N-decorated O vacancy near the interface of amorphous SiO2 on amorphous InGaZnO4 (interface model 2) (0.5 Å into the amorphous InGaZnO4 from interface 2) was studied in HISS (remark: one site in one model; includes a wider rearrangement of the stack; the same calculation in HSE06 missed its lab check), where its +4/+2 trap level above the valence band edge of amorphous InGaZnO4 equals 1.40 eV. Within r²SCAN on HSE06 geometries, Ti on Hf's site next to Y on Hf's site in HfSiO4 (I41/amd) (charge 0, spin 1/2, about C1 symmetry, nucleus: Y with 8 O at 2.20 to 2.43 Å, part of the defect, 2.33 Å from the atom with the most spin) is found to have a net spin within the atom's Voronoi cell of -0.001 electrons.